First-principles data

| Crystal | Symmetry | Case | Theory | Remark | Result |
|---|---|---|---|---|---|
| HfSi(210) slab (bulk axes b < c < a) with a layer of I adatoms on its Si-terminated surface | - | 1.07 nm² of surface per periodic cell | r2SCAN+rVV10//rev-vdW-DF2 | not checked against measurements; at best metastable in rev-vdW-DF2 | average formation energy per adsorbate at a coverage of 8.4 nm⁻², relative to gas-phase I2 -1.27 eV |
| B32 CdLi | - | r2SCAN-relaxed structure | r2SCAN + Boltzmann transport with a constant relaxation time | this method missed its lab check on Hall coefficients for a constant mean free path | ordinary Hall coefficient R$_{0}$ in the weak-field limit at 295 K (negative for electron-like carriers) 1.17 ×10⁻¹⁰ m³/C |
| cubic AlSb | F$\bar{4}$3m | point defect Fe$_\text{i}$ | DD-RSH-CAM | a lower state may be missing; not converged with the cell's size; this method missed its lab check on levels | zero-phonon transition energy for electron capture by the q = +2 defect 1.15 eV; relaxation energy E$_{rel}$ (electron capture, initial charge +2) 0.12 eV; average phonon energy for electron capture in charge state +2 35 meV; lower limit on the Huang–Rhys factor for electron capture by a center of charge +2 3.5; classical electron capture barrier ΔE$_{b}$ (initial charge +2) 2.16 eV; luminescence peak if a centre of charge +2 captures an electron radiatively 1.03 eV |
| gaseous SiPh(OMe) | - | name: methoxo(phenyl)silicon | ωB97M-V without VV10//ωB97X-D3(BJ) | - | μ 0.72 D |
| interstitial oxygen in low-density amorphous InGaZnO$_{4}$ (5.24 g/cm³) | - | at a site where it rests at charge 0 as a peroxide ion, with O bonded to Zn at 1.96 Å, Zn at 2.10 Å, In at 2.23 Å, and O bonded to Zn at 2.01 Å, In at 2.32 Å | DD-PBE0 | a learned potential made the glass; not checked against measurements, and a related check on crystals missed; one site in one model | (0/2−) charge transition level below the CBM 1.46 eV; (0/2−) charge transition level above the VBM 2.45 eV |
| Ti(CH$_{3}$) adsorbed at the Al-terminated γ-TiAl(110) surface | - | - | RPBE//rev-vdW-DF2 | the same calculation in rev-vdW-DF2 missed its lab check; may include the slab's own magnetism | formation energy with Ti(s), CH$_{4}$(g) and H$_{2}$(g) as reference states 0.70 eV |
| SiH$_{4}$* + F* → SiH$_{3}$* + HF* over Mo(110) at an F precoverage of 10.7 per nm² | - | 1.12 nm² of surface per periodic cell | rev-vdW-DF2 | this method missed its lab check on clean surfaces' barriers; an adsorbed state may be short-lived; the layer rearranges into a higher form than its reference, and a lower one may exist; the layer has a lower arrangement that the search missed; the barrier may be too high, as the path starts above the reactants' lowest state; only an estimate, as no saddle converged | reverse barrier referenced to the products adsorbed separately 1.58 eV |
| cubic Ta | Im$\bar{3}$m | under equibiaxial tensile strain in the (100) plane, relaxed along the normal | r2SCAN meta-GGA | - | true stress averaged over the two in-plane directions at ε$_{biax}$ = 5% 5.96 GPa; true stress averaged over the two in-plane directions at ε$_{biax}$ = 6% 7.19 GPa; true stress averaged over the two in-plane directions at ε$_{biax}$ = 8% 11.3 GPa; true stress averaged over the two in-plane directions at ε$_{biax}$ = 10% 16.1 GPa; true stress averaged over the two in-plane directions at ε$_{biax}$ = 12% 20.4 GPa; true stress averaged over the two in-plane directions at ε$_{biax}$ = 14% 23.8 GPa |
| B-O$_{5}$Ta$_{2}$ | - | point defect Pd$_\text{i}$ | r2SCAN with HSE06 band edges | a lower state may be missing; less sure for a partly filled d or f shell; an unsure finite-size correction; the host's gap is unsure | (4+/3+) charge transition level above the VBM 1.89 eV; (4+/3+) charge transition level below the CBM 2.85 eV |
| CoSi$_{2}$ | - | (132)-oriented surface, fluorite-type, no reconstruction, stepped surface with (111) terraces ending in a full Si-Co-Si layer, edge termination ranked third in stability by PBEsol at the midpoint of the chemical potential range, minimum coordination number 4 (on Co), Si-deficient by 1 atom per period with respect to the crystal and its terraces | RPBE on rescaled PBEsol geometries | not checked against measurements | workfunction 4.4 eV |
| amorphous WO3 with 4.1 OH per nm² (a model of tungsten's native oxide) | - | reaction [C2H3O2]* + Hf(NMe2)4 → NMe2* + [C2H3O2]Hf(NMe2)3 (Hf(NMe2)4 = tetrakis(dimethylamido)hafnium) at a full inhibitor layer of acetic acid (bound by AcOH + OH* → C2H3O2* + H2O; 3.4 per nm²), 1.46 nm² cell | optB88-vdW//r2SCAN+rVV10 | not checked against measurements; may be too low, as electrons probably enter the slab's coarsely sampled conduction band; one patch of a glass that a learned potential made | energy change of reaction from isolated reactants to adsorbed products -2.21 eV; overall energy change of reaction from isolated reactants to isolated products -0.89 eV |
| RuCp2 adsorbed on β-Si3N4(0001) with 6.0 OH and 6.0 NH per nm² | - | coverage 0.67 per nm², intact | RPA+rSE@PBEsol//r2SCAN+rVV10 | not checked against measurements; the surface is metastable, as it has a lower form | adsorption energy E$_{ads}$ (negative = exothermic) -0.56 eV |
| the gas-phase reaction AlH2(CH3CH(CH3)O) → AlH2(CH3) + CH3CHO | - | - | transition-state theory on PBE0-D3(BJ) with Lindemann falloff | the same calculation in ωB97M-V missed its lab check on main-group rates; the saddle lies below the separated products | log10 of the rate coefficient in s⁻¹ at 300 °C with N$_{2}$ as bath gas at 100 Pa -0.7 |
| monoclinic HfO$_{2}$($\bar{1}$11) hydroxylated to 2.3 bridged and 2.3 terminal OH groups/nm² | - | Cl atom (in Cl3Zr; bonded to Zr) of the adsorbed product of the step O-H* + ZrCl4 → O-ZrCl3* + HCl, coverage 0.76 × 10¹⁴ cm⁻² | r2SCAN ΔSCF on r2SCAN+rVV10 geometries | not checked against measurements; the product may have lower forms | Cl 2p3/2 CLS vs. Zr-bonded Cl in gas-phase ZrCl$_{4}$ -2.26 eV; Cl 2p3/2 binding-energy shift excluding final-state relaxation, relative to Cl bound to Zr in gaseous ZrCl$_{4}$ -1.29 eV; screening term in ΔE$_{B}$(Cl 2p3/2) relative to Zr-bound Cl in ZrCl$_{4}$(g) -0.97 eV |
| gas-phase dissociative electron attachment e⁻ + GeMeCl → GeMe + Cl⁻ | - | - | B2GP-PLYP-D3(BJ)//ωB97X-D3(BJ) | not checked against measurements | thermochemical threshold at 0 K 0.63 eV |
| gas-phase abstraction pathway from AlH(CH$_{3}$)$_{2}$ + CH$_{3}$ to AlH(CH$_{2}$)(CH$_{3}$) + CH$_{4}$ | - | - | PW6B95-D3(BJ)//ωB97X-D3(BJ) | the same calculation in ωB97M-V missed its lab check on activation energies | activation enthalpy at 298 K relative to the separated reactants on the doublet surface 34.8 kJ mol⁻¹ |
| gaseous ZrCl3 | - | - | PBE0-D3(BJ) | - | dipole moment μ 0.00 D; HOMO energy level -6.25 eV; theoretical frontier orbital energy gap 3.61 eV; zero-point vibrational energy (ZPVE) 8.6 kJ mol⁻¹; standard-state entropy at 298 K 342 J/(mol K) |
| intermediate in the aqueous cleavage of the Hf-N bond of Hf(NH2)3-NHHf(NH2)3 (a cluster model of a nitrogen-rich nitride of Hf) by HF with H3O⁺ | - | 3 further explicit waters, etchant at 1 mol/L, its parts already together, a path on which the metal first binds the new group; at this point: with the bond whole and a new group other than water on the metal | B3LYP-D4/C-PCM | - | d(Hf–N) for the bond to the leaving group 2.282 Å |
| wurtzite-type Al$_{0.83}$Sc$_{0.17}$N with gallium substituted on 8.33% of the cation sites | - | zero pressure, one Al$_{36}$Sc$_{8}$Ga$_{4}$N$_{48}$ SQS | HSE06 hybrid DFT | - | static dielectric tensor component ε$_{11}$ = ε$_{22}$ at constant strain (3 ∥ c) 8.64; static dielectric constant along c at fixed strain 10.87 |
| alpha-OSn | P4/nmm | point defect As$_\text{Sn}$ | HSE06 hybrid DFT | - | nearest-neighbor As-O distance (charge state +1) 1.91 Å; magnitude of the As displacement from its lattice site for defect charge +1 0.35 Å |
| amorphous mixed oxide of indium, gallium and zinc in the atomic proportions 2:1:1 | - | O atom (bonded to 3 In and 1 Zn; 3.06 Å from the defect) at an O vacancy (charge +2; the missing O was bonded to 2 In and 2 Ga; nearest metals In at 2.2 Å, In at 2.5 Å, Ga at 2.5 Å, Ga at 2.6 Å and In at 3.0 Å) | LAK on r2SCAN geometries | such values missed their lab check; a learned potential made the glass; includes a lasting rearrangement of the glass | NQCC C_Q for ¹⁷O 2.45 MHz |
| perovskite polymorph of BaTiO$_{3}$ | - | coherent (001) epitaxy on SrVO$_{3}$, no misfit relaxation, film symmetry P4mm | DD-PBE0 on r2SCAN+rVV10 geometries | not checked against measurements | theoretical bandgap 3.5 eV |
| Ti adatom on a freestanding GaS monolayer | - | - | HSE06 hybrid DFT | the same atoms are lower as another defect; such values missed their lab check | (0/1−) charge transition level above the VBM 2.90 eV; (0/1−) charge transition level below the CBM 0.34 eV; position of the 0/-1 defect transition level relative to E$_{vac}$ -3.88 eV |
| amorphous SiO$_{2}$ surface bearing 4.1 OH groups per nm² | - | tricarbonyl(2,3-dimethylbutadiene)ruthenium adsorbed on a full inhibitor layer of (dimethylamino)trimethylsilane (bound by SiMe3(NMe2) + H* → SiC3H9* + C2H7N; 2.8 per nm²), less one molecule per cell,, surface cell area 1.45 nm², p = 10 Pa | transition-state theory on rev-vdW-DF2//r2SCAN+rVV10 | not checked against measurements; one patch of a glass that a learned potential made; the slab has a lower form; with estimated vibrations | log10 of the fractional coverage of physisorbed or chemisorbed intact molecules in equilibrium with the gas at 250 °C, not counting reactions -9.9 |
| the aqueous cleavage of the Si-Si bond of Si(SiH3)2F-SiH3 (a cluster model of silicon) by OH⁻ | - | 3 further explicit waters, etchant at 1 mol/L, associative path | PBE0-D3(BJ)/SMD//B3LYP-D4 | this method missed its lab check; no saddle was found, so a constrained structure stands in for it | relative Gibbs energy of TS2 (Si-Si cleavage, 25 °C, separated reactants = 0) 21.4 kJ mol⁻¹ |
| gaseous GaMe(NEt2)⁺ | - | cation of: (diethylamido)(methyl)gallium | ωB97M-V//ωB97X-D3(BJ) | - | spin degeneracy of the electronic ground state 1 |
| cubic InP | F$\bar{4}$3m | point defect B$_\text{In}$, charge 0, Td symmetry, atom: the defect's B, with 4 P as neighbours | r2SCAN meta-GGA | - | highest local vibrational mode (LVM) frequency with only this atom allowed to move 457 cm-1; Einstein wavenumber along the intermediate principal axis (all other atoms fixed) 457 cm-1; lowest principal Einstein frequency of the atom with the rest of the lattice held fixed 456 cm-1 |
| Al | Fm-3m | interstitial O at the coherent twin boundary on (111) | PBEsol on rescaled r2SCAN geometries (VASP) | not checked against measurements | segregation energy for the most stable site in the planar fault, with negative values meaning binding -0.008 eV |
| reaction Ni(iPr-dad)* → Ni* + iPr-dad* on Si-terminated NiSi2(111) | - | iPr-dad: 1,4-diisopropyl-1,4-diazabutadiene | harmonic transition-state theory on rev-vdW-DF2 | this method missed its lab check on barriers; the saddle has no imaginary mode on a rigid slab; the barrier may be too low, as DFT didn't follow the whole path | decadic logarithm of the forward rate coefficient in s⁻¹ at 200 °C 5.8; decadic logarithm of the forward rate coefficient in s⁻¹ at 300 °C 7.0; decadic logarithm of the forward rate coefficient in s⁻¹ at 400 °C 7.8; common logarithm of the rate constant of the back reaction in s⁻¹ per site, at 300 °C and unit coverages 3.7 |
| Cl on O's site in amorphous In-Ga oxide (In:Ga = 3:1) | - | at an O site originally bonded to Ga at 1.89 Å, Ga at 1.98 Å, In at 2.15 Å, In at 2.45 Å | HSE06 (relaxed in HSE06) | a learned potential made the glass; not checked against measurements; one site in one model | ΔE$_{rxn}$ of O vacancy filling (½Cl$_{2}$ reference, charge 0 → +1, E$_{F}$ = E$_{C}$, negative when favored) -1.83 eV; ΔE$_{rxn}$ of O vacancy filling (½Cl$_{2}$ reference, charge +2 → +1, E$_{F}$ = E$_{C}$, negative when favored) -0.24 eV |
| Mo(110)/w-Al$_{0.67}$Sc$_{0.33}$N(0001)/Mo(110) capacitor in short circuit | - | 8 cation planes thick, ordered alloy with zigzag chains of the rarer cation, bcc Mo strained to fit the film, abrupt single-domain model, with 1 N added for each outermost cation at its top interface, polarized away from the top interface | r2SCAN+rVV10 | not checked against measurements; an electrode reconstructed; includes any change in the interface's reconstruction | nitridation energy of the stoichiometric interface (relative to N$_{2}$ at 0 K, uncorrected) -0.74 eV per N added |
| reaction Rh(acac)(cod)* → Rh(cyclo[CH2CH2CHCHCH2CHCHCH])(acac)* + H* on Rh(111) precovered with 0.6 acac per nm² | - | 1.57 nm² cell, acac: acetylacetonate, cod: 1,5-cyclooctadiene | r2SCAN+rVV10//rev-vdW-DF2 | the same calculation in rev-vdW-DF2 missed its lab check on clean surfaces' barriers; the slab's lower magnetic state isn't used | activation energy (E$_{a}$) relative to the adsorbed reactant state 0.72 eV; transition-state level on the energy profile, with the gas-phase reactant as zero -2.62 eV; ΔΔE_TS (covered − clean, each vs. gas phase) 0.04 eV |